TaSi2 (space group P6222, hexagonal), interstitial boron diffusion, at the highest saddle for diffusion in three dimensions, B next to 1 Si and 1 Ta
functional: r2SCAN
energy ħω of the lower of the two B modes transverse to the diffusion path (frozen lattice): 51 meV
higher vibrational energy ħω of B perpendicular to the migration path (host atoms fixed): 131 meV

Mo3Al (space group Pm-3n, cubic), interstitial boron diffusion, at the highest saddle for diffusion in three dimensions, B next to 3 Mo and 2 Al
functional: r2SCAN
energy ħω of the lower of the two B modes transverse to the diffusion path (frozen lattice): 52 meV
higher vibrational energy ħω of B perpendicular to the migration path (host atoms fixed): 94 meV